r²SCAN predicts that LaRhPt4 (Cmmm) has a bulk modulus of 194 GPa.
HSE gives AgGe2BO6 (C2/c) a theoretical least direct gap of 3.60 eV and a theoretical band gap with spin-orbit coupling of 3.53 eV.
r²SCAN shifted to the HSE06 gap predicts that Bi3ScMo2O12 (C2/c) has an onset of direct absorption at 1 per μm of 3.91 eV, a theoretical onset above band gap of 0.04 eV, an onset of direct absorption at 10 per μm of 3.98 eV, a direct absorption at 589 nm of 0.00 per μm and an efficiency of an ideal solar cell 0.5 μm thick by direct absorption of 0.1 %.
r²SCAN predicts that MnCo2InN (P4/mmm) (remark: metallic, and in good metals electrons carry most of the heat) has a bulk over shear modulus of 2.12, a longitudinal sound speed of 5.85 km/s, a transverse sound speed of 3.15 km/s, a mean sound speed of 3.52 km/s, a Debye temperature of 460 K and a minimum lattice thermal conductivity of 1.3 W/(m K).
r²SCAN gives Tb2Se3 (Pnma) an electrons per atom (filled shells, Tb 5d) of 1.9, an electrons per atom (filled shells, Se 4p) of 4.7 and a band centre from the valence band top (filled shells, Se 4p) of -2.41 eV.
r²SCAN gives ZrAu4Al2 (Pnma) a mean Bader basin volume (Zr) of 14.6 Å³, a mean Bader basin volume (Au) of 24.4 Å³ and a mean Bader basin volume (Al) of 6.4 Å³.
HSE gives Na5AgBr6 (C2/m) a theoretical least direct gap of 4.44 eV and a theoretical band gap with spin-orbit coupling of 4.22 eV.
r²SCAN gives LaSbO4 (P21/c) an elastic constant (C44) of 57.8 GPa, an elastic constant (C55) of 35.7 GPa, an elastic constant (C66) of 54.4 GPa, an elastic constant (C15) of 27.2 GPa, an elastic constant (C25) of 29.0 GPa and an elastic constant (C35) of 44.4 GPa.
HSE predicts that NH4Cl·NH3 (Pca21) has a theoretical least direct gap of 6.26 eV and a theoretical band gap with spin-orbit coupling of 6.23 eV.
r²SCAN+U predicts that K2NiZr2F12·6H2O (P21/c) has a formation energy of -2.32 eV/atom.
r²SCAN gives Sr2Zn5Ge3 (Ibam) a mean Bader charge (Sr) of 1.38 e, a mean Bader charge (Zn) of -0.04 e and a mean Bader charge (Ge) of -0.85 e.
r²SCAN predicts that Li4DyEr3S8 (R-3m) has a nearest neighbours (Er–S) of 2.70 Å, a nearest neighbours (Li–S) of 2.71 Å and a nearest neighbours (Dy–S) of 2.72 Å.
r²SCAN predicts that LaCuAuSi2 (I-4m2) has a bulk modulus of 116 GPa.
r²SCAN predicts that La2Pt4CuGe3 (P-4m2) has a quadrupole coupling size (Cu) of 14.1 MHz and a highest NQR line (Cu) of 7.06 MHz.
r²SCAN+rVV10 predicts that C24H24N10O8Zn (P-1) has an electron mass (at 17° from [10−1]) of 0.69 m_e, an electron mass (at 17° from the normal to the ac plane) of 3.8 m_e and an electron mass (at 9° from [111]) of 7.5 m_e.
r²SCAN + spin-orbit coupling predicts that NaMgRhH6 (F-43m) has a valence spin splitting of 4 meV and a conduction spin splitting of 0.00 meV.